DFT results

We ran PET-OMat-S (machine-learned potential) on rhombohedral Ru2Co3Ni2 (R3m, No. 160) and found that its heat of formation is 0.15 eV atom⁻¹. We ran r2SCAN on a tetragonal BaIrGe(100) slab (P4/nmm, No. 129) (8.4 Å thick film) and found that its workfunction is 2.66 eV. When Lu_V in B2 VRu (Pm-3m, No. 221) (dopant: Lu, 25%) is calculated with HSE06 (remark: doubtful), the spin polarization ratio near the Fermi energy is 65.09 %, the M_tot per cell is 2.615 μ_B and the largest atomic spin magnetic moment is 1.617 μ_B. We ran r2SCAN on Cs2Ga2AsPO (Cm) and found that its mean atomic volume is 26.0 Å³ per atom. When Hf_Pd in NiAs-type PdTe (1 in every 16 substituted) is calculated with r2SCAN, the energy of substitution is -0.83 eV. When Cd_Li in monoclinic LiLaC2N4 (P2_1/m, No. 11) (1 in every 4 substituted) is calculated with HISS (remark: doubtful), the M_tot per cell is 0.500 μ_B and the largest atomic spin magnetic moment is 0.069 μ_B. When tetragonal GaAl4As2Sb3 (I-4m2, No. 119) is calculated with HISS (remark: doubtful), the CBM effective mass is 0.28 m_0. When hexagonal KZnP (P6_3/mmc, No. 194) is calculated with RS-DDH, the computed largest gap near EF is 1.790 eV and the computed ε(lowest unoccupied) − ε(highest occupied) is 1.790 eV.